Simulation summary

crystal  symmetry  system  theory  remark  energy of substitution [eV]
Hf₂ZrIrAu₂Al₃  Amm2  Ti_Zr, 1 in 4  DFT-PBEsol  -  0.61
Au₄Cu₄Ge  I4/mmm  In_Au, 1 in 12  TM  doubtful: it includes the strain energy of another functional's geometry  -0.10